compound; space group; case; method; surface energy γ [J/m²]
orthorhombic Al2Ti(131) surface; Cmmm, No. 65; Al2Ti termination above Al2Ti; DFT (r2SCAN); 1.62
orthorhombic VO2 (vanadium(IV) oxide); Pca2_1, No. 29; (010) facet, O termination above V, O and O; r²SCAN+U; 1.33
E-phase NiSiTi(001) surface; -; Ti termination above Si; DFT (r2SCAN); 2.84
tetragonal In2Mg4N(101) surface; I4_1/amd, No. 141; Mg termination above MgN, Mg and In; DFT (r2SCAN); 0.87
tetragonal Rh4Sc5Si10(100) surface; P4/mbm, No. 127; a half layer of ScSi2 termination above Rh, Si, Sc, Si, Si, Sc, Si, Rh, Rh, Si, Sc, Si, Si, Sc, Si, Rh, ScSi2 and Rh; DFT (r2SCAN); 1.68
hexagonal CuGdGe(10-10) surface; P6_3/mmc, No. 194; a half layer of Gd termination above CuGe; DFT (r2SCAN); 1.77
monoclinic BiKP2S7(100) surface; P2_1/c, No. 14; KS2 termination above S; r²SCAN+rVV10; 0.24
tetragonal AlFe2Ge(001) surface; P4/mmm, No. 123; a half layer of AlGe termination above 2 Fe; DFT (r2SCAN); 1.74
C14H16Ag2F6N6O8S2; C2/m; (001) surface, ending in O over 2 H; r²SCAN+rVV10; 0.21
orthorhombic AsRuSb(100) surface; Pmn2_1, No. 31; AsRuSb termination above AsRuSb; DFT (r2SCAN); 1.38
tetragonal O4VZr(101) surface; I4_1/a, No. 88; ZrO termination above O; r²SCAN+U; 1.36
orthorhombic B6TaV4(131) surface; Cmmm, No. 65; B termination above VB2; DFT (r2SCAN); 3.06
orthorhombic BaGa2Se4(001) surface; Cccm, No. 66; a half layer of Ba termination above Se; r²SCAN+rVV10; 0.56
tetragonal AgCa3Pd2(103) surface; P4/mmm, No. 123; AgCa3Pd2 termination above AgCa3Pd2; DFT (r2SCAN); 0.72
tetragonal CrO4Sc(110) surface; I4_1/amd, No. 141; 2 O termination above ScCr; DFT (r2SCAN); 0.74
orthorhombic Ba4CoNbO8(010) surface; Cmmm, No. 65; O termination above Ba2O; r²SCAN+U; 0.47
trigonal CN2Zr3(10-12) surface; P-3m1, No. 164; CN2Zr3 termination above CN2Zr3; DFT (r2SCAN); 1.64
hexagonal IrRu3Y2(10-11) surface; P6_3/mmc, No. 194; a half layer of Ir termination above YRu; DFT (r2SCAN); 2.09
PX-phase lead titanium oxide(001) surface; -; a half layer of PbTiO3 termination above PbTiO3; DFT (r2SCAN); 0.74
orthorhombic Ba2BiMgSb(010) surface; Cmc2_1, No. 36; Ba termination above Bi; r²SCAN+rVV10; 0.62
orthorhombic Ru3Sc2Ta(110) surface; Cmmm, No. 65; a half layer of Ru termination above Sc, Ru and Ta; DFT (r2SCAN); 2.61
CaMn4Si5O15; P-1; (01-1) surface, ending in half a plane of O over Mn (out of MnO), O (out of MnO), half a plane of O and Si; r²SCAN+U; 0.68
monoclinic TmP5 (thulium pentaphosphide); P2_1/m, No. 11; (10-1) facet, P termination above TmP2; DFT (r2SCAN); 0.79
Mg3PdAu2Ga3; P-62m; (10-10) surface, ending in Mg over Au; DFT (r2SCAN); 1.12
monoclinic LiO4SiY(011) surface; P2_1/c, No. 14; Li termination above O; DFT (r2SCAN); 1.00
monoclinic Ge2O7SnZr(100) surface; C2, No. 5; O termination above a half layer of O, Ge, a half layer of O and ZrSnO; DFT (r2SCAN); 0.94
LaRh2SnGe; P4/nmm; (100) surface, ending in LaRh2SnGe over LaRh2SnGe; DFT (r2SCAN); 1.05
hexagonal TiP (titanium monophosphide); P6_3/mmc, No. 194; (10-11) facet, a half layer of P termination above P and Ti; DFT (r2SCAN); 1.65
L10 PdZn(001) surface; -; a half layer of Zn termination above Pd; DFT (r2SCAN); 1.68
TaMoC; P4/nmm; (100) surface, ending in half a plane of TaMoC over TaMoC; DFT (r2SCAN); 3.16
Ti3Ni4; R-3; (11-20) surface, ending in half a plane of Ni over Ti; DFT (r2SCAN); 2.13
rhombohedral MgNiO3(01-12) surface; R-3, No. 148; O termination above O and Mg; r²SCAN+U; 1.45